DFT results

compound, symmetry, system, theory, remark, formation energy per atom [eV/atom]
Hf₄Sc₂FeSb₂ (hafnium scandium iron antimonide), No. 38, -, DFT-PBE, -, -0.40
ordered CsBr₀.₅I₀.₅, No. 123, -, DFT-PBEsol, -, -1.81
Ca₃Ag₃SbP₂, No. 189, -, PET-MAD-S 1.6 (machine-learned potential), -, -0.83
InGaAlN₃ (indium gallium aluminum nitride), No. 8, -, SevenNet-0 (machine-learned potential), -, -0.55
TaWMo₂S₈ (tantalum tungsten molybdenum sulfide), No. 8, "nanosheet, 1 ML", rev-vdW-DF2, -, -0.98
ZnGeHf₂O₆, No. 146, -, DFT-r2SCAN, doubtful: it includes the strain energy of another functional's geometry, -2.74
TiSiC₂, No. 8, -, DFT-r2SCAN, -, -0.25
ordered In₀.₅Ga₀.₅P, No. 156, -, revPBE, doubtful: it includes the strain energy of another functional's geometry, -0.30
Si₄Ge₃C, No. 215, -, SCAN, -, 0.21
ordered Sn₀.₅Si₀.₅C, No. 160, -, DFT (LDA), doubtful: it includes the strain energy of another functional's geometry, 0.41
Co₄HfZrSi₄ (cobalt hafnium zirconium silicide), No. 123, -, DFT-r2SCAN, -, -0.74
SrPbSi2O6, P4/mmm, -, revTPSS, doubtful: it includes the strain energy of another functional's geometry, -2.41